Calculations on a sheet of InGaS2 with HSE03 yield a calculated direct gap Eg,dir of 3.182 eV.